First-principles data

crystal; symmetry; system; method; remark; result
non-crystalline In–Ga–Zn oxide with [In]:[Ga]:[Zn] = 1:1:2; -; "O atom (bonded to 1 In, 1 Ga and 1 Zn; 3.11 Å from the defect) at an O vacancy holding one H (charge +1; as H on metal; the missing O was bonded to 1 In, 1 Ga and 2 Zn; nearest metals In at 2.0 Å, Zn at 2.3 Å, Zn at 2.4 Å, Ga at 2.7 Å and Zn at 3.5 Å)"; LAK on r2SCAN geometries; "such values missed their lab check; a learned potential made the glass; includes a lasting rearrangement of the glass"; quadrupole coupling C_Q of ¹⁷O 3.90 MHz
niobium bromide Nb₃Br₈; R3̄m, #166; -; r2SCAN+rVV10//rev-vdW-DF2; "open d shells are described poorly without a U; only collinear orders in a small cell were searched"; "net magnetic moment per formula unit 0.00 μB; largest atomic moment 0.22 μB"
Pd; Fm-3m; in tension along [110], other stresses relaxed; DFT-r2SCAN; "a lower, probably false magnetic state was set aside; run without spin, though a magnetic state lies lower at the highest stress"; transverse strain (along [001], at 12.5% tensile strain) -11.8 %
gaseous CHFBrI; -; name: bromofluoroiodomethane; PBE0-D3(BJ)//ωB97X-D3(BJ); -; vertical ionization energy 9.69 eV
surface reaction cyclo[CCHCH(O)CHCHCH](ads) → cyclo[CCCH(O)CHCHCH](ads) + H(ads) on Ir(211); -; -; r2SCAN+rVV10//rev-vdW-DF2; the same calculation in rev-vdW-DF2 missed its lab check; activation barrier from the adsorbed reactant 0.34 eV
K adatom on freestanding monolayer 1T-PtSe₂; -; -; r2SCAN+rVV10; -; most stable charge with Fermi level in mid gap 1 e
Hf-doped SnO₂ (P42/mnm, 6.25% of Sn sites substituted, 1.7×10²¹ cm⁻³); -; neutral dopants arranged periodically, fixed undoped r2SCAN cell, without spin-orbit interaction; HSE06 on r2SCAN geometries; not checked against measurements; "number of free carriers per dopant in the host's bands 0.00; computed band gap of the undoped host 2.827 eV; computed gap between the doped cell's filled and empty bands (at the sampled k-points) 3.060 eV"
Co/Si-terminated CoSi₂(110) with adsorbed CHNH₂; -; -; RPBE//rev-vdW-DF2; the same calculation in rev-vdW-DF2 missed its lab check; formation energy (against CH4(g), NH3(g) and H2(g)) 1.54 eV
aqueous [Hf(HPO4)(OH)3(H2O)2]⁻; -; "octahedral, singlet, ligand bound by 1 phosphoryl O, protonated at phosphoryl O; ligand, in any protonation state: phosphate"; B3LYP-D4/C-PCM with 12 explicit outer waters; -; "mean bond length from Hf to the ligand's phosphoryl O 2.083 Å; mean bond length from Hf to hydroxide 2.044 Å; mean bond length from Hf to water 2.284 Å; number of hydrogen bonds donated to the outer waters 5; number of hydrogen bonds accepted from the outer waters 9"
underdense amorphous InGaZnO₄ of density 5.53 g/cm³; -; "In atom (neighbours O at 2.03, 2.14, 2.18 and 2.25 Å; nearest metal Zn at 2.96 Å; 1.88 Å from the defect) with the most spin in its sphere at an O vacancy (charge +1; the missing O was bonded to 2 In and 2 Zn; nearest metals In at 1.9 Å, In at 2.2 Å, Zn at 2.4 Å, Zn at 3.1 Å and Zn at 3.6 Å)"; HSE06 on r2SCAN geometries; "a learned potential made the glass; this form is never the stable one in HSE06"; "net s spin on the atom (in its PAW sphere) 0.099 electrons; net p spin on the atom (in its PAW sphere) 0.069 electrons; net d spin on the atom (in its PAW sphere) 0.009 electrons"
Se-substituted InGaZnO₄ (R3m, 2.78% of the O sublattice, 1.4×10²¹ cm⁻³); -; crystal with Ga and Zn in separate layers, periodic array of neutral dopants, site beside 1 Ga and 3 Zn, at the undoped r2SCAN lattice, site symmetry m, no spin-orbit coupling; HSE06 on r2SCAN geometries; not checked against measurements; computed band gap of the undoped host 2.995 eV
SiH2(NEt2)2 adsorbed on hydroxylated monoclinic HfO2(-111), with 2.3 terminal OH and 2.3 bridging OH per nm²; -; coverage 0.57 per nm², intact; r2SCAN+rVV10; not checked against measurements; adsorption energy (negative if bound) -1.46 eV
Nb- and N-doped o-Hf₀.₅Zr₀.₅O₂ (Pca2₁), Nb on 12.5% of cation sites and N on 6.25% of anion sites; -; stress-free, single Hf₁₄Zr₁₄Nb₄O₆₀N₄ special quasirandom structure, collective polarization reversal through the Pbcm intermediate with oxygen crossing the cation planes; DFT-r2SCAN; "the same calculation in r2SCAN+rVV10 missed its lab check; real films switch at far lower fields"; "intrinsic coercive field from the path's steepest slope (forward) 15.2 MV/cm; intrinsic coercive field from the path's steepest slope (backward) 15.1 MV/cm"
(110) face of molybdenum with a half monolayer of atomic oxygen adsorbed in threefold hollow positions (2×1 periodicity); -; (dimethylamino)trimethylsilane adsorbed, cell footprint 1.12 nm²; r2SCAN+rVV10; -; "shortest distance from the molecule's N to the surface's Mo 2.72 Å; elongation of the molecule's most stretched Si-N bond on adsorption 5 %; net Bader charge of the adsorbed molecule 0.10 e"
dissociative electron attachment to gas-phase RuF₂Cl yielding Cl⁻ and RuF₂; -; -; B2GP-PLYP-D3(BJ)//ωB97X-D3(BJ); not checked against measurements; thermochemical threshold energy at 0 K -1.13 eV
adsorbed Si atom on C49 TiSi₂(010) with Si termination; -; unreconstructed, termination with the lowest surface energy; DFT-r2SCAN; "not checked against measurements; this ideal face wouldn't be stable in equilibrium"; "Vineyard attempt frequency (along [100]) 0.60 THz; magnitude of the saddle's imaginary frequency (along [100]) 2.6 THz"
non-crystalline In–Ga–Zn oxide with [In]:[Ga]:[Zn] = 10:1:1; -; "O atom (bonded to 4 In; 3.29 Å from the defect) at an O vacancy (charge 0; the missing O was bonded to 3 In; nearest metals In at 1.5 Å, In at 1.9 Å, In at 2.6 Å, In at 3.0 Å and In at 3.5 Å)"; DFT-r2SCAN; "not checked against measurements; a learned potential made the glass; with the core hole its sign may differ"; "initial-state O 1s binding-energy shift (relative to its element's mean in the defect-free film) 0.41 eV; initial-state O 1s binding-energy shift (relative to the same atom without the defect) -0.03 eV"
amorphous In-Zn oxide (In:Zn = 1:3); -; "Zn atom (bonded to 4 O; 3.58 Å from the defect) (the lower in coupling of 2 such) at interstitial H (charge -1; as H on metal; nearest metals Zn at 1.7 Å, Zn at 1.7 Å, Zn at 2.6 Å, Zn at 2.6 Å and Zn at 2.7 Å)"; LAK on r2SCAN geometries; "such values missed their lab check; a learned potential made the glass; usually not the lowest form at this charge; the sign means little, as η is near 1"; quadrupole coupling C_Q of ⁶⁷Zn -23.4 MHz
Si vacancy near the interface of SiO2 on the polar faces of 4H-SiC (model 4); -; 4H-SiC(0001̄)/SiO₂, C face, interface 2, 3.8 Å inside the SiC, site coordination 4 C; DFT-HSE06; "one site in one model; the defect moves or rebonds away from this site; this method missed its lab check"; "effective correlation energy U (charge +1) 0.74 eV; effective correlation energy U (charge 0) 0.07 eV; effective correlation energy U (charge -1) 0.27 eV"
non-crystalline In–Ga–Zn oxide with [In]:[Ga]:[Zn] = 4:2:3; -; "O atom (bonded to 2 In and 2 Zn; 3.68 Å from the defect) at interstitial H (charge -1; as a hydroxyl; nearest metals Zn at 2.3 Å, Ga at 2.5 Å, Zn at 2.6 Å, In at 2.8 Å and Zn at 2.9 Å)"; DFT-r2SCAN; "such values missed their lab check; a learned potential made the glass; it may ionize in a larger cell; metals trap two of the electrons, and in HSE06 such forms are almost never as stable as charge +1; includes a lasting rearrangement of the glass"; "quadrupole coupling C_Q of ¹⁷O -0.91 MHz; field-gradient asymmetry η 0.80"
fluorinated wurtzite ZnO(10-10), with 11.9 F per nm²; -; "ligand transfer F* + AlCl(CH3)2 → Cl* + AlF(CH3)2, which hands Cl to a top Zn atom (originally bonded to 4 F and 1 O; already with 1 Cl in place of as many F), 1.34 nm² cell"; rev-vdW-DF2//r2SCAN+rVV10; "not checked against measurements; the surface is metastable, as it has a lower form"; "adsorption energy before reaction (negative if bound) -1.66 eV; reaction energy (from the separated reactants to the separated products) -0.67 eV; reaction energy (from the separated reactants to the adsorbed products, before desorption) -2.03 eV; desorption energy of the gaseous product 1.36 eV"
polar orthorhombic (Pca21) HfO2 with Lu on 3.12% of the cation sites and Nb on 3.12% of the cation sites; -; stress-free, one quasi-random Hf30LuNbO64 cell; DFT (LDA); not checked against measurements; mean optical permittivity 5.21
bare Ru(0001); -; "W atom (in C4O4W; bonded to 4 C, and to 4 Ru of the surface) of the adsorbed product of the step W(CO)5* → W(CO)4* + CO* (earlier: W(CO)6 dissociates at its bond to CO), coverage 0.99 per nm²"; r2SCAN+rVV10; the product may have lower forms; "shortest bond length W-C 2.01 Å; longest bond length W-C 2.05 Å; shortest bond length W-Ru (to the surface) 2.57 Å; longest bond length W-Ru (to the surface) 3.28 Å; height above the adsorbate-free surface's top heavy atom 2.2 Å"
the gas-phase dissociation NbFCl → NbF + Cl; -; -; PBE0-D3(BJ)//ωB97X-D3(BJ); not checked against measurements; bond dissociation energy at 0 K 5.05 eV
scandium aluminum nitride ScAl₇N₈; Cm, #8; W on the Sc site, alloy with an ordered atomic arrangement; DFT-HSE06; -; emission width at 300 K (electron capture at charge +2) 0.65 eV
unsupported 8-cation-layer ZrO₂ (010) slab cleaved from the monoclinic P21/c phase; -; without adsorbed species; PBEsol on r2SCAN+rVV10 geometries; not checked against measurements; "surface energy (mean of both faces) 1.35 J/m²; energy relative to the bulk monoclinic (P21/c) phase 282.2 meV per cation; magnitude of the difference between its faces' vacuum levels 0.00 eV"
Hf₀.₅Zr₀.₅O₂:Zn (Pca2₁, 6.25% cation-site substitution, 3.12% of O sites vacant for charge balance); -; σ = 0, Hf₁₅Zr₁₅Zn₂O₆₂ SQS (one configuration), lowest path found for P reversal of 32 f.u., no constraint on the path; HSE06 on r2SCAN+rVV10 geometries; -; computed band gap (at the transition state) 5.38 eV
a shorted capacitor of tetragonal (P4mm) PbTiO3 (001) between Pt(001) electrodes; -; 17 cation planes thick, ending in TiO2, fcc Pt strained to fit the film, abrupt single-domain model, with Sn in place of all the outermost cations at its top interface, polarized away from the top interface; r2SCAN+rVV10; not checked against measurements; out-of-plane polarization in the film's middle as a share of the bulk's 99 %
(001)-(2×1) surface of Si with a Ge surface layer one atom thick, clean away from the reaction site; -; "reaction C2H5* → H* + C2H4(g) (β-hydride elimination; the group's β H atom goes to a surface Ge atom that is two bonds from its site) at the two atoms of one dimer (Ge-C2H5 and Ge-H), cell cross-section 2.36 nm² parallel to the surface"; HSE06-D3(BJ)//r2SCAN+rVV10; "not checked against measurements; a spin crossing wasn't calculated; a state with two lone dangling bonds may have a lower, spin-polarized form; its electronic state is in doubt"; overall barrier (largest rise from any state to a later one, desorption included) 2.10 eV
amorphous Al₂O₃ bearing 7.2 OH groups per square nanometer; -; "surface Al atom (bonded to 5 O, and to O of the adsorbate; 1.9 Å below the adsorbate-free surface's top heavy atom) beside intact adsorbed acetic acid, coverage = 0.90/nm2"; r2SCAN+rVV10; "one small patch, and a learned potential made the glass; the surface is metastable, as it has a lower form"; "shortest bond length Al-O 1.81 Å; longest bond length Al-O 2.21 Å; bond length Al-O (to the adsorbate) 1.90 Å"
aluminum arsenide AlAs; -; H on the As site, charge-neutral defect, H relaxed from the lattice site to an interstitial-like position next to a vacancy; PBEsol (partly with r2SCAN force constants) + T-matrix and Boltzmann transport; the same calculation in r2SCAN missed its lab check; "lattice thermal conductivity at 300 K (1e17 defects/cm³) 70.2 W/(m K); lattice thermal conductivity at 300 K (1e18 defects/cm³) 67.2 W/(m K); lattice thermal conductivity at 300 K (1e19 defects/cm³) 50.4 W/(m K); lattice thermal conductivity at 300 K (1e20 defects/cm³) 21.8 W/(m K); lattice thermal conductivity at 300 K (1e21 defects/cm³) 7.23 W/(m K)"
dissociative ionization of gaseous V(O)H₂ into VH₂ + O⁺ + 2 e⁻ by electron impact; -; -; CCSD(T)//ωB97X-D3(BJ); "not checked against measurements; some of this molecule's thresholds have a large triples correction"; thermochemical threshold energy at 0 K 20.17 eV